Calculated properties

With rev-vdW-DF2 with HSE06 band edges, we obtain for the point defect W<sub>i</sub> in zinc telluride (chemical potentials referenced to the elemental phases) (remark: a lower state may be missing; not checked against measurements) a formation energy with the Fermi level at midgap of 5.45 eV and an equilibrium charge state for a mid-gap Fermi level of 1 e.